Calculated properties

Crystal	Symmetry	System	Functional	Average DOS within approximately ±0.2 eV of the Fermi level [states/eV per atom]	Spin polarisation of the electronic states near the Fermi level [%]	Largest on-site spin moment [μB]
hexagonal VSn$_2$	P6$_4$22	+3.6% [0001] uniaxial strain	PW91	0.657	23.60	0.744